Simulation summary

r²SCAN+rVV10 run on K2SrNpTe4 (P2/m) finished: formation energy = -1.44 eV/atom
r2SCAN run on Al3La (P63/mmc, hexagonal) finished: absorption of a small sphere in water (400 to 700 nm) = 12 μm²/μm³, absorption of a small sphere in water (700 to 1350 nm) = 3.1 μm²/μm³
r2SCAN run on PtSnS (Pca21) finished: gap slope with pressure = 22.1 meV/GPa, computed gap slope with log volume = -2.79 eV, computed least direct gap slope with log volume = -0.49 eV, hydrostatic bulk modulus = 126 GPa
r2SCAN run on Ti5CoN6 (C2/m, monoclinic) finished: net magnetic moment = 0.00 μB/atom
r²SCAN shifted to the HSE06 gap run on LaBa2TlO5 (Cmc21, orthorhombic) finished: computed onset above band gap = 0.28 eV, onset of direct absorption at 10 per μm = 3.30 eV, direct absorption at 589 nm = 0.00 per μm, efficiency of an ideal solar cell 0.5 μm thick by direct absorption = 10.8 %
r2SCAN run on SrIn3 (Cmcm) finished: field gradient Vzz (Sr) = 1.28 ×10²¹ V/m², field gradient's asymmetry (Sr) = 0.43, quadrupole coupling size (Sr) = 9.46 MHz, highest NQR line (Sr) = 1.55 MHz
r2SCAN run on Al12Ir7La2 (P-6, hexagonal) finished: interband ε2 (0.5 eV) = 29, interband ε2 (0.75 eV) = 24, interband ε2 (1 eV) = 18, interband ε2 (1.25 eV) = 27, interband ε2 (1.5 eV) = 24, interband ε2 (2 eV) = 18
r2SCAN run on Ga2Co4Ca3 (C2/m, monoclinic) finished: electrons per atom (filled shells, Co 3d) = 7.9, band centre from the Fermi level (filled shells, Co 3d) = -1.86 eV, electrons per atom (filled shells, Ga 4s) = 1.5, band centre from the Fermi level (filled shells, Ga 4s) = -6.73 eV, electrons per atom (filled shells, Ga 4p) = 3.0, band centre from the Fermi level (filled shells, Ga 4p) = -2.55 eV
r2SCAN run on Sn3PtLa2 (Cm, monoclinic) finished: states at Fermi level with spin-orbit coupling = 0.36 per eV per atom
r2SCAN run on Ni4BaP2 (R-3m, rhombohedral) finished: mean Bader basin volume (Ba) = 25.7 Å³, mean Bader basin volume (Ni) = 11.4 Å³, mean Bader basin volume (P) = 17.6 Å³
r²SCAN shifted to the HSE06 gap run on Li2AgPaS4 (P2/m) finished: refractive index at long wavelengths = 2.62, electronic permittivity = 6.88, refractive index at 589 nm = 3.10, birefringence at long wavelengths = 0.342, birefringence at 589 nm = 0.611, onset of direct absorption at 1 per μm = 1.84 eV
r2SCAN run on ZrPdCu2 (Cmcm) finished: volume = 14.8 Å³/atom
r2SCAN run on Zn2Hf3Y2 (R3m, rhombohedral) finished: reflectance (450 nm) = 54 %, reflectance (550 nm) = 54 %, reflectance (633 nm) = 55 %, reflectance (650 nm) = 56 %
r2SCAN run on Au3Ag3Cu2 (Immm, orthorhombic) finished: shear modulus = 30.7 GPa, Young's modulus = 85.5 GPa, Poisson ratio = 0.39, density = 13.6 g/cm³, hydrostatic bulk modulus = 132 GPa, universal anisotropy index = 1.9
r²SCAN+rVV10 run on (NH4)2Pt(C2O4)2·2H2O (P21/c, monoclinic) finished: field gradient Vzz (N) = -0.40 ×10²¹ V/m², field gradient's asymmetry (N) = 0.18, quadrupole coupling size (N) = 0.197 MHz, highest NQR line (N) = 0.157 MHz
r2SCAN run on Sn2Ni2Sr (Fddd, orthorhombic) finished: volume = 21.7 Å³/atom